* eta-W6Co6C: r2SCAN meta-GGA mean Bader charge (W) 0.56 e, mean Bader charge (Co) -0.27 e, mean Bader charge (C) -1.76 e
* ScMg2TiCu4 [P4/mmm]: r2SCAN meta-GGA electrons per atom (filled shells, Sc 3d) 2.1, band centre from the Fermi level (filled shells, Sc 3d) -1.81 eV, electrons per atom (filled shells, Ti 3d) 3.2, band centre from the Fermi level (filled shells, Ti 3d) -1.61 eV, electrons per atom (filled shells, Cu 3d) 9.7, band centre from the Fermi level (filled shells, Cu 3d) -3.28 eV